Calculated properties

We ran TASK on r2SCAN+rVV10 geometries on an MFM capacitor at 0 V (ferroelectric: tetragonal P4mm PbTiO₃ (001), both electrodes: Ag (001)) (17 cation planes thick, ending in PbO, fcc Ag strained to fit the film, abrupt single-domain model) (remark: the same calculation in HSE06 missed its lab check; the electrode is strained by up to 5.0%; sensitive to the k-mesh; a band edge is near the Fermi level in r2SCAN+rVV10, so carriers may spill into the film) and found that its n-type Schottky barrier with polarisation pointing away from the interface is 1.82 eV, its Φ_n (P pointing toward the interface) is 0.11 eV, its depth of the valence-band maximum below the electrode Fermi level (P away from the interface) is 0.66 eV and its Φ_p (P pointing toward the interface) is 2.37 eV. We ran HSE06 band edges on the r2SCAN+rVV10 line-up on (001)-oriented polar orthorhombic Hf₀.₅Zr₀.₅O₂ (space group Pca2_1) between short-circuited (110)-oriented molybdenum electrodes (single-domain ordered-alloy slab with 8 cation planes, bcc molybdenum strained to fit it, atomically abrupt interfaces, polarization measured from the cubic fluorite structure) (remark: this method missed its lab check) and found that its n-type Schottky barrier with polarisation pointing away from the interface is 2.05 eV, its Φ_n (P pointing toward the interface) is 1.83 eV, its depth of the valence-band maximum below the electrode Fermi level (P away from the interface) is 3.72 eV and its Φ_p (P pointing toward the interface) is 3.93 eV. When the Ta(111)/w-AlN(0001)/Ta(111) capacitor in short circuit (film: 8 cation layers, single domain, electrodes: BCC Ta strained to film, interfaces: abrupt) is calculated with RPBE on r2SCAN+rVV10 geometries (remark: the same calculation in HSE06 missed its lab check; an electrode reconstructed), the n-type Schottky barrier with polarisation pointing away from the interface is 2.16 eV, the Φ_n (P pointing toward the interface) is 2.25 eV, the depth of the valence-band maximum below the electrode Fermi level (P away from the interface) is 2.19 eV and the Φ_p (P pointing toward the interface) is 2.10 eV. We ran PBEsol with a finer k-mesh on r2SCAN+rVV10 geometries on a ferroelectric Pca2_1 Hf₀.₅Zr₀.₅O₂(001) film sandwiched between Ta-terminated TaN(111) electrodes under short-circuit conditions (film thickness 8 cation planes, ordered cation arrangement, misfit strain taken up by rock-salt TaN, sharp interfaces, no domain walls, P measured from cubic fluorite) (remark: the same calculation in HSE06 missed its lab check; an electrode reconstructed) and found that its n-type Schottky barrier with polarisation pointing away from the interface is 0.88 eV, its Φ_n (P pointing toward the interface) is 1.47 eV, its depth of the valence-band maximum below the electrode Fermi level (P away from the interface) is 3.18 eV and its Φ_p (P pointing toward the interface) is 2.59 eV. We ran HSE06 band edges on the r2SCAN+rVV10 line-up on an MFM capacitor at 0 V (ferroelectric: tetragonal P4mm PbTiO₃ (001), both electrodes: Pt (001)) (9 cation planes thick, ending in TiO2, fcc Pt strained to fit the film, abrupt single-domain model) (remark: this method missed its lab check; the film is so thin that its interfaces distort its middle; a band edge is near the Fermi level in r2SCAN+rVV10, so carriers may spill into the film) and found that its n-type Schottky barrier with polarisation pointing away from the interface is 1.21 eV, its Φ_n (P pointing toward the interface) is 0.59 eV, its depth of the valence-band maximum below the electrode Fermi level (P away from the interface) is 1.69 eV and its Φ_p (P pointing toward the interface) is 2.31 eV. When the Pt(111)/w-Al₀.₆₇Sc₀.₃₃N(0001)/Pt(111) capacitor in short circuit (6 cation layers, ordered zigzag chains of the minority cation, mismatch taken up by straining the fcc Pt, abrupt interfaces, no domain walls) is calculated with spin-polarized r2SCAN+rVV10 on geometries relaxed without spin (remark: the same calculation in HSE06 missed its lab check; the film is so thin that its interfaces distort its middle), the n-type Schottky barrier with polarisation pointing away from the interface is 1.99 eV, the Φ_n (P pointing toward the interface) is 2.19 eV, the depth of the valence-band maximum below the electrode Fermi level (P away from the interface) is 1.37 eV and the Φ_p (P pointing toward the interface) is 1.16 eV. When a KNbO₃(001) thin-film capacitor (polar tetragonal P4mm phase) with Ni-terminated NiAl(001) electrodes at zero bias (short circuit) (abrupt interfaces, CsCl-type NiAl strained to match a single-domain, KO-terminated film of 17 cation planes) is calculated with PBEsol on r2SCAN+rVV10 geometries (remark: the same calculation in HSE06 missed its lab check; a band edge is near the Fermi level in r2SCAN+rVV10, so carriers may spill into the film), the n-type Schottky barrier with polarisation pointing away from the interface is 0.70 eV, the Φ_n (P pointing toward the interface) is -0.04 eV, the depth of the valence-band maximum below the electrode Fermi level (P away from the interface) is 0.85 eV and the Φ_p (P pointing toward the interface) is 1.58 eV. When a ferroelectric Pca2_1 HfO₂(001) film sandwiched between Ti-terminated TiN(111) electrodes under short-circuit conditions (8 cation layers thick, TiN (NaCl structure) strained to the film's in-plane lattice, single-domain state, abrupt interfaces, polarization zero at cubic fluorite) is calculated with HSE06 band edges on the r2SCAN+rVV10 line-up (remark: this method missed its lab check), the n-type Schottky barrier with polarisation pointing away from the interface is 1.62 eV, the Φ_n (P pointing toward the interface) is 1.61 eV, the depth of the valence-band maximum below the electrode Fermi level (P away from the interface) is 4.53 eV and the Φ_p (P pointing toward the interface) is 4.54 eV. We ran r2SCAN+rVV10 on a shorted PbTiO₃ FeCAP (P4mm phase, (001) orientation) with SrO-terminated SrRuO₃(001) on both sides (17 cation planes thick, ending in TiO2, cubic perovskite SrRuO3 strained to fit the film, abrupt single-domain model, with Hf in place of all the outermost cations at its top interface, polarized away from the top interface) (remark: the same calculation in HSE06 missed its lab check; sensitive to spin; carriers spilled into the film in r2SCAN+rVV10, so barriers and fields reflect a pinned band edge, not the interface) and found that its n-type Schottky barrier with polarisation pointing away from the interface is 1.04 eV, its Φ_n (P pointing toward the interface) is -0.38 eV, its depth of the valence-band maximum below the electrode Fermi level (P away from the interface) is 0.93 eV and its Φ_p (P pointing toward the interface) is 2.35 eV. We ran RPBE on r2SCAN+rVV10 geometries on (111)-oriented polar orthorhombic Hf₀.₅Zr₀.₅O₂ (space group Pca2_1) between short-circuited (0001)-oriented ruthenium electrodes (6 cation planes thick, ordered alloy, at -2% biaxial strain, hcp Ru strained to fit the film, abrupt single-domain model, polarization counted from cubic fluorite) (remark: the same calculation in HSE06 missed its lab check) and found that its n-type Schottky barrier with polarisation pointing away from the interface is 1.63 eV, its Φ_n (P pointing toward the interface) is 1.85 eV, its depth of the valence-band maximum below the electrode Fermi level (P away from the interface) is 2.56 eV and its Φ_p (P pointing toward the interface) is 2.35 eV. We ran HSE06 band edges on the r2SCAN+rVV10 line-up on a shorted capacitor of tetragonal (P4mm) BaTiO3 (001) between SrO-ended SrRuO3(001) electrodes (21 cation planes thick, ending in TiO2, cubic perovskite SrRuO3 strained to fit the film, abrupt single-domain model) (remark: this method missed its lab check) and found that its n-type Schottky barrier with polarisation pointing away from the interface is 1.57 eV, its Φ_n (P pointing toward the interface) is 0.71 eV, its depth of the valence-band maximum below the electrode Fermi level (P away from the interface) is 1.75 eV and its Φ_p (P pointing toward the interface) is 2.61 eV. We ran PBEsol with a finer k-mesh on r2SCAN+rVV10 geometries on the Ir(111)/w-ZnO(0001)/Ir(111) capacitor in short circuit (t_FE = 8 cation layers, Ir (FCC) strained to match the FE, single domain, abrupt metal/FE interfaces) (remark: the same calculation in HSE06 missed its lab check; carriers spilled into the film in r2SCAN+rVV10, so barriers and fields reflect a pinned band edge, not the interface) and found that its n-type Schottky barrier with polarisation pointing away from the interface is -0.64 eV, its Φ_n (P pointing toward the interface) is 0.16 eV, its depth of the valence-band maximum below the electrode Fermi level (P away from the interface) is 1.35 eV and its Φ_p (P pointing toward the interface) is 0.55 eV. We ran LDA on r2SCAN+rVV10 geometries on a shorted metal/AlN/metal structure ((0001)-oriented wurtzite film, Re(0001) electrodes) (8 cation planes thick, hcp Re strained to fit the film, abrupt single-domain model) (remark: the same calculation in HSE06 missed its lab check) and found that its n-type Schottky barrier with polarisation pointing away from the interface is 2.21 eV, its Φ_n (P pointing toward the interface) is 2.46 eV, its depth of the valence-band maximum below the electrode Fermi level (P away from the interface) is 2.12 eV and its Φ_p (P pointing toward the interface) is 1.87 eV. We ran PBEsol with a finer k-mesh on r2SCAN+rVV10 geometries on a metal-ferroelectric-metal stack of (001)-oriented Pca2_1 Hf₀.₅Zr₀.₅O₂ and W(001) electrodes at zero bias (single-domain ordered-alloy slab with 8 cation planes, bcc tungsten strained to fit it, atomically abrupt interfaces, polarization measured from the cubic fluorite structure) (remark: the same calculation in HSE06 missed its lab check; the electrode is strained by up to 5.2%) and found that its n-type Schottky barrier with polarisation pointing away from the interface is 1.18 eV, its Φ_n (P pointing toward the interface) is 1.37 eV, its depth of the valence-band maximum below the electrode Fermi level (P away from the interface) is 2.85 eV and its Φ_p (P pointing toward the interface) is 2.66 eV. When the Al(110)/w-AlN(0001)/Al(110) capacitor in short circuit (t_FE = 8 cation layers, Al (FCC) strained to match the FE, single domain, abrupt metal/FE interfaces) is calculated with PBEsol on r2SCAN+rVV10 geometries (remark: the same calculation in HSE06 missed its lab check), the n-type Schottky barrier with polarisation pointing away from the interface is 1.98 eV, the Φ_n (P pointing toward the interface) is 2.02 eV, the depth of the valence-band maximum below the electrode Fermi level (P away from the interface) is 2.24 eV and the Φ_p (P pointing toward the interface) is 2.20 eV. When a polar orthorhombic Hf₀.₅Zr₀.₅O₂(001) thin film (space group Pca2_1) with silicon-terminated MoSi₂(001) top and bottom electrodes shorted together (8 cation planes thick, ordered alloy, tetragonal MoSi2 strained to fit the film, abrupt single-domain model, polarization counted from cubic fluorite) is calculated with HSE06 band edges on the r2SCAN+rVV10 line-up (remark: this method missed its lab check), the n-type Schottky barrier with polarisation pointing away from the interface is 1.96 eV, the Φ_n (P pointing toward the interface) is 2.64 eV, the depth of the valence-band maximum below the electrode Fermi level (P away from the interface) is 3.83 eV and the Φ_p (P pointing toward the interface) is 3.15 eV.